Simulation summary

| Crystal | System | Theory | Remark | Activation barrier (from the adsorbed state) [eV] | Transition-state energy (relative to the separated reactants) [eV] | Reverse barrier (from the adsorbed products) [eV] | Overall barrier (largest rise from any state to a later one, desorption included) [eV] |
|---|---|---|---|---|---|---|---|
| a-SiO2 slab with a trimethylsilyloxy surface density of 2.1/nm² and a surface OH density of 2.1/nm² | etch step (*O)3Si(OH) + HF(g) + H2O(g) → (*O)3SiF + H2O(g) + H2O(g) (HF replacing OH, with H2O as the proton's relay), Si site with initial Si-O bond lengths of 1.60, 1.61, 1.62 and 1.65 Å, cleavage of the 1.62 Å bond, 1.45 nm² surface cell | r2SCAN+rVV10 | this method missed its lab check on barriers; one patch of a glass that a learned potential made; one site of one small amorphous model | 0.71 | -0.50 | 0.82 | 1.21 |